First-principles data

formula, symmetry, theory, result
AlCoCrS4, Imma, DFT (r2SCAN), "theoretical smallest direct band-gap energy Eg,dir 0.87 eV"
SrCaFeH6, F-43m, DFT-PBE, "theoretical smallest direct band-gap energy Eg,dir 1.37 eV"
Ba3P2S8, C2/c, r²SCAN+rVV10, "theoretical smallest direct band-gap energy Eg,dir 2.32 eV"
AlCl4HgLi, I-4, HSEsol, "theoretical smallest direct band-gap energy Eg,dir 5.05 eV; crystallographic density Dx 2.73 g/cc; E_compound − E_competing phases 99 meV/atom"